Computed values

crystal; symmetry; case; method; density of states within about 0.4 eV of the Fermi level [states/eV per atom]
HgCs2F5; P4/mmm, No. 123; Hg-site Al, sublattice concentration 1/4; r2SCAN+D3(BJ)-ATM+SOC; 0.314